YCuP (space group P-6m2), (11-20) surface, 9.7 Å film by LDA → computed band gap 0.0 eV
As2 Ca1 Cu2 (space group P-3m1) by PET-OMAD-S (machine-learned potential) → E_f -0.4 eV atom⁻¹
Ba2 Ho1 O6 Ta1 (space group I4/m) by OFR2 → highest spin moment of any atom 3.837 μB
MnCu2Ni (space group P4/mmm) by r²SCAN → cell volume per atom 12 Å3/atom